Crystal  Space group  Case  Functional  Result
Rb2MgSiTe2Se2  Fmm2, #42  -  r²SCAN+rVV10  shear modulus 13 GPa; tensile modulus 33 GPa
CaHfO3  R-3, #148  -  DFT-r2SCAN  ρ_calc 6.56 g/cc; decomposition energy (negative if stable) 31 meV per atom; cohesive energy per atom 7.02 eV per atom
Li6Cu4Be5Sn4SiS20  I-4, #82  Ni-on-Cu substitution (Ni_Cu)  the study of a defect (r²SCAN, against HSE06's band edges)  ΔEf of the defect at midgap under optimal growth conditions for its formation 0.86 eV
FeCoAl2  Fm-3m  no spin  DFT-r2SCAN  volume per atom 11 Å3/atom
Cd2BeSe3  Cmc21  -  DFT-HSE06  calculated bandgap energy 2.4 eV
CsKBa4O5  P2/m, #10  (001) surface plane  band alignment in G0W0 (on r²SCAN's bands)  G₀W₀ ionisation potential (IP) 2.41 eV; E_vac − E_CBM (G0W0, most stable face) -0.24 eV
MgB2O4  I-4, #82  -  DFT-HSE06  E_form -2.6 eV per atom
AgSe  Cmcm, #63  -  DFT-r2SCAN  E_form -0.1 eV per atom